Calculated properties

gaseous InMe3(PH3), name: trimethyl(phosphine)indium by binary-encounter-Bethe (BEB) theory on G0W0 levels//ωB97X-D3(BJ) (remark: not checked against measurements) -> total electron-impact ionization cross section at 70 eV 20.2 Å², total electron-impact ionization cross section at 100 eV 19.3 Å², total electron-impact ionization cross section at 200 eV 15.1 Å², total electron-impact ionization cross section at 500 eV 8.83 Å², total electron-impact ionization cross section at 1000 eV 5.36 Å²
gaseous As(OH)(OiPr)2, name: hydroxydiisopropoxyarsine by binary-encounter-Bethe (BEB) theory on G0W0 levels//ωB97X-D3(BJ) (remark: not checked against measurements) -> total electron-impact ionization cross section at 70 eV 26.1 Å², total electron-impact ionization cross section at 100 eV 25.7 Å², total electron-impact ionization cross section at 200 eV 20.7 Å², total electron-impact ionization cross section at 500 eV 12.3 Å², total electron-impact ionization cross section at 1000 eV 7.50 Å²
gaseous Ru(O2CH), name: (formato)ruthenium by binary-encounter-Bethe (BEB) theory on G0W0 levels//ωB97X-D3(BJ) (remark: not checked against measurements) -> total electron-impact ionization cross section at 70 eV 12.6 Å², total electron-impact ionization cross section at 100 eV 12.5 Å², total electron-impact ionization cross section at 200 eV 10.4 Å², total electron-impact ionization cross section at 500 eV 6.33 Å², total electron-impact ionization cross section at 1000 eV 3.90 Å²
gaseous HfCpMe3, name: (cyclopentadienyl)trimethylhafnium by binary-encounter-Bethe (BEB) theory on G0W0 levels//ωB97X-D3(BJ) (remark: not checked against measurements) -> total electron-impact ionization cross section at 70 eV 27.3 Å², total electron-impact ionization cross section at 100 eV 26.2 Å², total electron-impact ionization cross section at 200 eV 20.4 Å², total electron-impact ionization cross section at 500 eV 11.8 Å², total electron-impact ionization cross section at 1000 eV 7.09 Å²
gaseous Ti(MeCp)I3, name: triiodo(methylcyclopentadienyl)titanium by binary-encounter-Bethe (BEB) theory on G0W0 levels//ωB97X-D3(BJ) (remark: not checked against measurements) -> total electron-impact ionization cross section at 70 eV 34.9 Å², total electron-impact ionization cross section at 100 eV 32.7 Å², total electron-impact ionization cross section at 200 eV 24.7 Å², total electron-impact ionization cross section at 500 eV 14.0 Å², total electron-impact ionization cross section at 1000 eV 8.35 Å²
gaseous SiF(OMe)2, name: fluorodimethoxosilicon by binary-encounter-Bethe (BEB) theory on G0W0 levels//ωB97X-D3(BJ) (remark: not checked against measurements) -> total electron-impact ionization cross section at 70 eV 12.9 Å², total electron-impact ionization cross section at 100 eV 13.0 Å², total electron-impact ionization cross section at 200 eV 10.8 Å², total electron-impact ionization cross section at 500 eV 6.62 Å², total electron-impact ionization cross section at 1000 eV 4.08 Å²
gaseous MoOFCl, name: chlorofluorooxomolybdenum by binary-encounter-Bethe (BEB) theory on G0W0 levels//ωB97X-D3(BJ) (remark: not checked against measurements) -> total electron-impact ionization cross section at 70 eV 10.3 Å², total electron-impact ionization cross section at 100 eV 10.4 Å², total electron-impact ionization cross section at 200 eV 8.68 Å², total electron-impact ionization cross section at 500 eV 5.34 Å², total electron-impact ionization cross section at 1000 eV 3.30 Å²
gaseous La(SH)3, name: tris(sulfanyl)lanthanum by binary-encounter-Bethe (BEB) theory on G0W0 levels//ωB97X-D3(BJ) (remark: not checked against measurements) -> total electron-impact ionization cross section at 70 eV 19.2 Å², total electron-impact ionization cross section at 100 eV 17.7 Å², total electron-impact ionization cross section at 200 eV 13.1 Å², total electron-impact ionization cross section at 500 eV 7.27 Å², total electron-impact ionization cross section at 1000 eV 4.31 Å²
gaseous MoCl3(NEt2), name: trichloro(diethylamido)molybdenum by binary-encounter-Bethe (BEB) theory on G0W0 levels//ωB97X-D3(BJ) (remark: not checked against measurements) -> total electron-impact ionization cross section at 70 eV 29.6 Å², total electron-impact ionization cross section at 100 eV 28.6 Å², total electron-impact ionization cross section at 200 eV 22.4 Å², total electron-impact ionization cross section at 500 eV 13.0 Å², total electron-impact ionization cross section at 1000 eV 7.82 Å²
gaseous MoCl, name: molybdenum monochloride by binary-encounter-Bethe (BEB) theory on G0W0 levels//ωB97X-D3(BJ) (remark: not checked against measurements) -> total electron-impact ionization cross section at 70 eV 10.6 Å², total electron-impact ionization cross section at 100 eV 9.98 Å², total electron-impact ionization cross section at 200 eV 7.65 Å², total electron-impact ionization cross section at 500 eV 4.39 Å², total electron-impact ionization cross section at 1000 eV 2.63 Å²
gaseous PH2(hmds), name: (bis(trimethylsilyl)amino)phosphine by binary-encounter-Bethe (BEB) theory on Hartree-Fock orbitals with an ωB97M-V threshold (remark: not checked against measurements) -> total electron-impact ionization cross section at 70 eV 29.3 Å², total electron-impact ionization cross section at 100 eV 28.2 Å², total electron-impact ionization cross section at 200 eV 21.9 Å², total electron-impact ionization cross section at 500 eV 12.6 Å², total electron-impact ionization cross section at 1000 eV 7.58 Å²
gaseous WHCl, name: chlorohydridotungsten by binary-encounter-Bethe (BEB) theory on G0W0 levels//ωB97X-D3(BJ) (remark: not checked against measurements) -> total electron-impact ionization cross section at 70 eV 10.5 Å², total electron-impact ionization cross section at 100 eV 9.86 Å², total electron-impact ionization cross section at 200 eV 7.52 Å², total electron-impact ionization cross section at 500 eV 4.30 Å², total electron-impact ionization cross section at 1000 eV 2.57 Å²
gaseous MoCl4(PMe3)2, name: tetrachlorobis(trimethylphosphine)molybdenum by binary-encounter-Bethe (BEB) theory on G0W0 levels//ωB97X-D3(BJ) (remark: not checked against measurements) -> total electron-impact ionization cross section at 70 eV 48.7 Å², total electron-impact ionization cross section at 100 eV 46.2 Å², total electron-impact ionization cross section at 200 eV 35.4 Å², total electron-impact ionization cross section at 500 eV 20.2 Å², total electron-impact ionization cross section at 1000 eV 12.1 Å²
gaseous Se(NHMe)2, name: bis(methylamido)selenium by binary-encounter-Bethe (BEB) theory on G0W0 levels//ωB97X-D3(BJ) (remark: not checked against measurements) -> total electron-impact ionization cross section at 70 eV 15.8 Å², total electron-impact ionization cross section at 100 eV 15.2 Å², total electron-impact ionization cross section at 200 eV 11.9 Å², total electron-impact ionization cross section at 500 eV 6.87 Å², total electron-impact ionization cross section at 1000 eV 4.14 Å²
gaseous GeMe2, name: dimethylgermanium by binary-encounter-Bethe (BEB) theory on G0W0 levels//ωB97X-D3(BJ) (remark: not checked against measurements; a structure keeps a stray imaginary mode) -> total electron-impact ionization cross section at 70 eV 10.8 Å², total electron-impact ionization cross section at 100 eV 10.1 Å², total electron-impact ionization cross section at 200 eV 7.59 Å², total electron-impact ionization cross section at 500 eV 4.27 Å², total electron-impact ionization cross section at 1000 eV 2.54 Å²
gaseous MoCl5(hmds), name: (bis(trimethylsilyl)amido)pentachloromolybdenum by binary-encounter-Bethe (BEB) theory on Hartree-Fock orbitals with an ωB97M-V threshold (remark: not checked against measurements) -> total electron-impact ionization cross section at 70 eV 43.5 Å², total electron-impact ionization cross section at 100 eV 42.1 Å², total electron-impact ionization cross section at 200 eV 33.0 Å², total electron-impact ionization cross section at 500 eV 19.2 Å², total electron-impact ionization cross section at 1000 eV 11.5 Å²
gaseous Ti(OMe)4(OMe2), name: (dimethyl ether)tetramethoxotitanium by binary-encounter-Bethe (BEB) theory on G0W0 levels//ωB97X-D3(BJ) (remark: not checked against measurements) -> total electron-impact ionization cross section at 70 eV 32.2 Å², total electron-impact ionization cross section at 100 eV 32.0 Å², total electron-impact ionization cross section at 200 eV 26.2 Å², total electron-impact ionization cross section at 500 eV 15.8 Å², total electron-impact ionization cross section at 1000 eV 9.68 Å²
gaseous GeMe3(acac), name: (acetylacetonato)trimethylgermane by binary-encounter-Bethe (BEB) theory on G0W0 levels//ωB97X-D3(BJ) (remark: not checked against measurements) -> total electron-impact ionization cross section at 70 eV 29.4 Å², total electron-impact ionization cross section at 100 eV 28.6 Å², total electron-impact ionization cross section at 200 eV 22.7 Å², total electron-impact ionization cross section at 500 eV 13.3 Å², total electron-impact ionization cross section at 1000 eV 8.08 Å²
gaseous Se(NHMe)(NEtMe), name: (ethylmethylamido)(methylamido)selenium by binary-encounter-Bethe (BEB) theory on Hartree-Fock orbitals with an ωB97M-V threshold (remark: not checked against measurements) -> total electron-impact ionization cross section at 70 eV 19.5 Å², total electron-impact ionization cross section at 100 eV 18.9 Å², total electron-impact ionization cross section at 200 eV 14.9 Å², total electron-impact ionization cross section at 500 eV 8.67 Å², total electron-impact ionization cross section at 1000 eV 5.24 Å²
gaseous Mg(OH)(dmap), name: (1-dimethylamino-2-propoxo)(hydroxo)magnesium by binary-encounter-Bethe (BEB) theory on G0W0 levels//ωB97X-D3(BJ) (remark: not checked against measurements) -> total electron-impact ionization cross section at 70 eV 23.0 Å², total electron-impact ionization cross section at 100 eV 22.6 Å², total electron-impact ionization cross section at 200 eV 18.1 Å², total electron-impact ionization cross section at 500 eV 10.7 Å², total electron-impact ionization cross section at 1000 eV 6.53 Å²
gaseous AlHBr, name: bromohydridoaluminium by binary-encounter-Bethe (BEB) theory on G0W0 levels//ωB97X-D3(BJ) (remark: not checked against measurements) -> total electron-impact ionization cross section at 70 eV 8.24 Å², total electron-impact ionization cross section at 100 eV 7.49 Å², total electron-impact ionization cross section at 200 eV 5.39 Å², total electron-impact ionization cross section at 500 eV 2.94 Å², total electron-impact ionization cross section at 1000 eV 1.72 Å²
gaseous SiMe(NEt2), name: (diethylamido)(methyl)silicon by binary-encounter-Bethe (BEB) theory on G0W0 levels//ωB97X-D3(BJ) (remark: not checked against measurements) -> total electron-impact ionization cross section at 70 eV 21.3 Å², total electron-impact ionization cross section at 100 eV 20.4 Å², total electron-impact ionization cross section at 200 eV 15.8 Å², total electron-impact ionization cross section at 500 eV 9.10 Å², total electron-impact ionization cross section at 1000 eV 5.47 Å²
gaseous TeCl(NH2), name: amidochlorotellurium by binary-encounter-Bethe (BEB) theory on G0W0 levels//ωB97X-D3(BJ) (remark: not checked against measurements) -> total electron-impact ionization cross section at 70 eV 11.7 Å², total electron-impact ionization cross section at 100 eV 11.0 Å², total electron-impact ionization cross section at 200 eV 8.26 Å², total electron-impact ionization cross section at 500 eV 4.65 Å², total electron-impact ionization cross section at 1000 eV 2.77 Å²
gaseous As4, name: tetraarsenic by binary-encounter-Bethe (BEB) theory on G0W0 levels//ωB97X-D3(BJ) (remark: not checked against measurements) -> total electron-impact ionization cross section at 70 eV 17.2 Å², total electron-impact ionization cross section at 100 eV 15.4 Å², total electron-impact ionization cross section at 200 eV 10.9 Å², total electron-impact ionization cross section at 500 eV 5.85 Å², total electron-impact ionization cross section at 1000 eV 3.42 Å²
gaseous P(OEt), name: ethoxophosphorus by binary-encounter-Bethe (BEB) theory on G0W0 levels//ωB97X-D3(BJ) (remark: not checked against measurements) -> total electron-impact ionization cross section at 70 eV 11.1 Å², total electron-impact ionization cross section at 100 eV 10.7 Å², total electron-impact ionization cross section at 200 eV 8.45 Å², total electron-impact ionization cross section at 500 eV 4.94 Å², total electron-impact ionization cross section at 1000 eV 2.99 Å²
gaseous BMe2(acac), name: (acetylacetonato)dimethylborane by binary-encounter-Bethe (BEB) theory on Hartree-Fock orbitals with an ωB97M-V threshold (remark: not checked against measurements) -> total electron-impact ionization cross section at 70 eV 20.9 Å², total electron-impact ionization cross section at 100 eV 20.7 Å², total electron-impact ionization cross section at 200 eV 16.8 Å², total electron-impact ionization cross section at 500 eV 10.0 Å², total electron-impact ionization cross section at 1000 eV 6.12 Å²
gaseous SnH3(hmds), name: (bis(trimethylsilyl)amido)trihydridotin by binary-encounter-Bethe (BEB) theory on G0W0 levels//ωB97X-D3(BJ) (remark: not checked against measurements) -> total electron-impact ionization cross section at 70 eV 33.7 Å², total electron-impact ionization cross section at 100 eV 32.1 Å², total electron-impact ionization cross section at 200 eV 24.6 Å², total electron-impact ionization cross section at 500 eV 14.0 Å², total electron-impact ionization cross section at 1000 eV 8.38 Å²
gaseous PI3, name: phosphorus triiodide by binary-encounter-Bethe (BEB) theory on G0W0 levels//ωB97X-D3(BJ) (remark: not checked against measurements) -> total electron-impact ionization cross section at 70 eV 20.1 Å², total electron-impact ionization cross section at 100 eV 18.2 Å², total electron-impact ionization cross section at 200 eV 13.0 Å², total electron-impact ionization cross section at 500 eV 7.06 Å², total electron-impact ionization cross section at 1000 eV 4.14 Å²
gaseous ZrCl3(acac), name: (acetylacetonato)trichlorozirconium by binary-encounter-Bethe (BEB) theory on G0W0 levels//ωB97X-D3(BJ) (remark: not checked against measurements) -> total electron-impact ionization cross section at 70 eV 29.6 Å², total electron-impact ionization cross section at 100 eV 28.9 Å², total electron-impact ionization cross section at 200 eV 23.0 Å², total electron-impact ionization cross section at 500 eV 13.5 Å², total electron-impact ionization cross section at 1000 eV 8.19 Å²
gaseous SbH(iPr)2, name: hydridodiisopropylantimony by binary-encounter-Bethe (BEB) theory on Hartree-Fock orbitals with an ωB97M-V threshold (remark: not checked against measurements) -> total electron-impact ionization cross section at 70 eV 21.3 Å², total electron-impact ionization cross section at 100 eV 20.3 Å², total electron-impact ionization cross section at 200 eV 15.7 Å², total electron-impact ionization cross section at 500 eV 9.01 Å², total electron-impact ionization cross section at 1000 eV 5.41 Å²
gaseous Zr(NMe2)3(OSiH3), name: tris(dimethylamido)(siloxo)zirconium by binary-encounter-Bethe (BEB) theory on G0W0 levels//ωB97X-D3(BJ) (remark: not checked against measurements) -> total electron-impact ionization cross section at 70 eV 37.2 Å², total electron-impact ionization cross section at 100 eV 36.1 Å², total electron-impact ionization cross section at 200 eV 28.6 Å², total electron-impact ionization cross section at 500 eV 16.7 Å², total electron-impact ionization cross section at 1000 eV 10.1 Å²
gaseous ZrCp2Me2, name: bis(cyclopentadienyl)dimethylzirconium by binary-encounter-Bethe (BEB) theory on G0W0 levels//ωB97X-D3(BJ) (remark: not checked against measurements) -> total electron-impact ionization cross section at 70 eV 36.7 Å², total electron-impact ionization cross section at 100 eV 35.2 Å², total electron-impact ionization cross section at 200 eV 27.5 Å², total electron-impact ionization cross section at 500 eV 15.9 Å², total electron-impact ionization cross section at 1000 eV 9.58 Å²